[RPBE on rescaled rev-vdW-DF2 geometries] B in place of one Ti atom 0.6 Å below the Si/Ti-terminated C54-TiSi2(131) surface, axes a < b < c, B relaxes off the site (remark: the same calculation in rev-vdW-DF2 missed its lab check on pure metals; metastable, as a structure with a displaced host atom lies over 1 eV lower): substitution energy of B for Ti (B referenced to gas-phase BH3 minus 3/2 H2, Ti to solid Ti) = 2.81 eV
[ωB97X-D3(BJ)] gaseous Ti(SiCl3)Cl3⁺, doublet, rearranged, cation of: trichloro(trichlorosilyl)titanium: zero-point energy EZP = 0.313 eV, minimum harmonic frequency ω_min = 11 cm⁻¹, highest harmonic vibrational frequency = 722 cm⁻¹
[optB88-vdW on rev-vdW-DF2 geometries] bare α-Al2O3(0001), ordered monolayer of the thiol C11H25NS (R-SH → RS* + H*, R = 11-aminoundecyl, H* on a surface anion), 3.41 molecules per nm², 2 per cell (remark: this kind of calculation missed its lab check; such changes were mostly too negative): work function shift relative to the uncoated surface, from the vacuum potential step in the absence of band bending = 1.33 eV
[HSE06 hybrid DFT] sinoite (Si2N2O), Si-site Sn (Sn_Si), charge -1, spin 1/2, about C1 symmetry, nucleus: O with 1 Si at 1.62 Å and 1 Sn at 2.02 Å, 2.02 Å from the atom with the most spin (remark: this charge is never the stable one): ¹⁷O principal hyperfine coupling constant (smallest in magnitude) = -106 MHz, ¹⁷O principal hyperfine coupling constant (middle by magnitude) = -108 MHz, largest-magnitude principal value of the ¹⁷O hyperfine tensor = -198 MHz, core spin-polarisation contribution to A_iso(¹⁷O) = 23.5 MHz
[DFT-LDA] polar orthorhombic (Pca21) HfO2 with La on 12.5% of the cation sites and compensating vacancies on 3.12% of the O sites, stress-free, one quasi-random Hf28La4O62 cell, lowest unconstrained path found for polarization reversal in 32 formula units (remark: not checked against measurements): ΔEsw (switching barrier) = 92.1 meV per formula unit
[transition-state theory on r²SCAN+rVV10] amorphous MoO3 with 4.1 OH per nm² (a model of molybdenum's native oxide), reaction MoF6 → MoF5* + F* (with one of the surface's OH pulled off it and onto the Mo, so that the unit has no bond to the surface), 1.46 nm² cell, gas at 10 Pa (remark: this method missed its lab check on sticking probabilities; a product has no bond to the surface, and might desorb; from a constrained structure, not a true saddle; one patch of a glass that a learned potential made; the product can fall back, so it assumes a further step that takes 1 s; with estimated vibrations): log10 of net reaction events per site per second at 150 °C, disregarding competing reactions = -5.5, log10 of net reaction events per site per second at 250 °C, disregarding competing reactions = -6.8, log10 of net reaction events per site per second at 350 °C, disregarding competing reactions = -7.7, log10 of net reaction events per site per second at 450 °C, disregarding competing reactions = -8.4
[HSE06 on r²SCAN geometries] non-crystalline In–Ga–Zn oxide with [In]:[Ga]:[Zn] = 1:1:2, O atom (neighbours Ga at 1.85 Å (which has 3 O), Zn at 2.00 Å (4 O), In at 2.26 Å (6 O); 2.75 Å from the defect) at an O vacancy (charge +1; the missing O was bonded to 1 In, 1 Ga and 2 Zn; nearest metals Ga at 1.7 Å, Zn at 2.2 Å, In at 2.4 Å, Zn at 2.9 Å and Ga at 3.2 Å) (remark: a learned potential made the glass; this form is never the stable one in HSE06): s-projected atomic spin population (PAW sphere) = 0.005 electrons, atomic p spin population (PAW sphere) = 0.054 electrons
[r²SCAN+rVV10] H-precovered Si(001)-(2×1), reaction site excepted, with one P atom as the nearest non-bonded top-layer neighbour of like type, reaction Ge2H6(g) → GeH3* + GeH3* (dissociative adsorption) at the two atoms of one dimer (bare Si and bare Si), P with no H attached, in-plane cell area 2.36 nm2 (remark: not checked against measurements): adsorption energy before reaction (negative if bound) = -0.55 eV, E(product) − E(separated reactants) = -2.70 eV
[HSE06 hybrid DFT] 2H-WS2 [P63/mmc], Se on S's site, with the pure elements as reservoirs (remark: not checked against measurements): ΔHf (EF = E_VBM + Eg/2) = 0.42 eV, thermodynamically stable charge state at EF = E_VBM + Eg/2 = 0.00 e, charge-state 0 formation energy (EF at the VB maximum) = 0.42 eV
[r2SCAN meta-GGA] non-crystalline In–Ga–Zn oxide with [In]:[Ga]:[Zn] = 1:2:1, O atom (bonded to 1 In, 1 Ga and 2 Zn; 3.77 Å from the defect) at interstitial H (charge -1; as a hydroxyl; nearest metals Zn at 2.4 Å, Ga at 2.5 Å, Zn at 2.6 Å, Ga at 2.7 Å and Zn at 2.7 Å) (remark: not checked against measurements; a learned potential made the glass; it may ionize in a larger cell; metals trap two of the electrons, and in HSE06 such forms are almost never as stable as charge +1; without the cell's charged background, about 0.2 eV higher per unit of positive charge; with the core hole its sign may differ): O 1s XPS binding energy shift (initial-state approximation) referenced to the mean of all O sites in the defect-free film = 0.07 eV, initial-state oxygen 1s core-electron binding energy minus that of the same atom without the defect = -0.03 eV
[r²SCAN + harmonic transition-state theory] regular Si-O bond near the interface of SiO2 on Si0.75Ge0.25(001) strained to Si, 0.6 Å into the Si0.75Ge0.25 from interface 1, total charge 0, reaction: Si-O + H2 → Si-H + H-O (remark: one path at one site in one model; the reactants have a lower arrangement; only H's modes are counted; no tunnelling; not checked against measurements): forward H/D kinetic isotope effect at 125 °C = 2.0, forward H/D kinetic isotope effect at 400 °C = 2.0
[r2SCAN meta-GGA] amorphous oxide of In and Ga in the atomic ratio 1:5, O atom (bonded to 4 Ga; to 3 Ga without the defect; 3.63 Å from the defect) at interstitial H (charge -1; as H on metal; nearest metals Ga at 1.7 Å, Ga at 1.8 Å, Ga at 2.3 Å, Ga at 2.8 Å and In at 3.3 Å) (remark: not checked against measurements; a learned potential made the glass; usually not the lowest form at this charge; without the cell's charged background, about 0.2 eV higher per unit of positive charge; with the core hole its sign may differ): O 1s XPS binding energy shift (initial-state approximation) referenced to the mean of all O sites in the defect-free film = 0.09 eV, initial-state oxygen 1s core-electron binding energy minus that of the same atom without the defect = -0.25 eV
[r2SCAN meta-GGA] amorphous oxide of In and Ga in the atomic ratio 2:1, O atom (bonded to 3 In and 1 Ga; 3.59 Å from the defect) at interstitial H (charge +1; as a hydroxyl; nearest metals Ga at 2.5 Å, Ga at 2.6 Å, In at 2.7 Å, In at 2.8 Å and In at 2.9 Å) (remark: not checked against measurements; a learned potential made the glass; without the cell's charged background, about 0.2 eV higher per unit of positive charge; with the core hole its sign may differ): O 1s XPS binding energy shift (initial-state approximation) referenced to the mean of all O sites in the defect-free film = -0.05 eV, initial-state oxygen 1s core-electron binding energy minus that of the same atom without the defect = 0.07 eV
[HSE06-D3(BJ)//r²SCAN+rVV10] amorphous SiO2 with 4.1 OH per nm², reaction Mo(CO)6 → Mo(CO)5* + CO at a full inhibitor layer of butylphosphonic acid (bound by BuPO3H2 + OH* → PC4H10O3* + H2O; 3.4 per nm²), less one molecule per cell,, 1.45 nm² cell (remark: not checked against measurements; from a constrained structure, not a true saddle; one patch of a glass that a learned potential made; the slab has a lower form): TS energy relative to separated reactants = 1.49 eV, ΔE‡ (from the adsorbed state) = 2.40 eV, ΔETS, inhibited minus uninhibited surface, each at its best site = 1.24 eV
[ωB97M-V//ωB97X-D3(BJ)] electron-induced heterolytic cleavage SiHFBr2 → SiHBr2⁺ + F⁻ in the gas phase (remark: not checked against measurements): thermodynamic threshold energy at 0 K = 10.74 eV
[r²SCAN ΔSCF on r²SCAN+rVV10 geometries] gaseous tris(dimethylamido)(isopropyl)tin (Sn(iPr)(NMe2)3), Sn atom (bonded to 3 N and C), isolated molecular species: core-level Sn 3d5/2 binding-energy shift (relative to Sn bonded to 4 C in gaseous SnMe4) = -0.02 eV, initial-state part of the Sn 3d5/2 shift (relative to Sn bonded to 4 C in gaseous SnMe4) = 0.26 eV, final-state (screening) part of the Sn 3d5/2 shift (relative to Sn bonded to 4 C in gaseous SnMe4) = -0.28 eV